Calculated properties

Within LDA, CaLaAgS₃ (P2₁/m, No. 11) is found to have a hole effective mass (harmonic mean over directions) of 0.789 m₀. Within mBEEF, YTl₂InCl₆ (R3, No. 146) is found to have a hole effective mass (harmonic mean over directions) of 1.200 m₀. half-Heusler TaIrSn was studied in AK13 (remark: doubtful), where its hole effective mass (harmonic mean over directions) equals 0.737 m₀. Within r²SCAN, ordered In₀.₄Ga₀.₂Al₀.₄P₀.₆Sb₀.₄ (Cm, No. 8) is found to have a hole effective mass (harmonic mean over directions) of 0.286 m₀, a highest zone-center phonon frequency of the computed cell of 415.4 cm^-1 and an alloy formation enthalpy from the Imm2 parent compounds Ga₃Al₂P₃Sb₂ and In₃Al₂P₃Sb₂ of -2.416 meV per atom. MgCdSi2SbAs3 (P1) was studied in PBEsol, where its hole effective mass (harmonic mean over directions) equals 0.171 m₀, its G_H equals 26.88 GPa, its Hill-averaged Young's modulus equals 70.10 GPa, its highest zone-center phonon frequency of the computed cell equals 374.4 cm^-1, its alloy formation enthalpy from the I-4 parent compounds MgCdSi₂As₄ and MgCdSi₂Sb₄ equals 12.09 meV per atom and its VRH Poisson's ratio equals 0.304. Within LDA, CdBi2PbO6 (R3) is found to have a hole effective mass (harmonic mean over directions) of 2.743 m₀. Within AM05, CdY₂SiO₆ (R-3, No. 148) (remark: doubtful) is found to have a hole effective mass (harmonic mean over directions) of 2.148 m₀. Within r²SCAN, ordered PbS₀.₅Se₀.₂₅Te₀.₂₅ (R3m, No. 160) (remark: doubtful) is found to have a hole effective mass (harmonic mean over directions) of 0.126 m₀.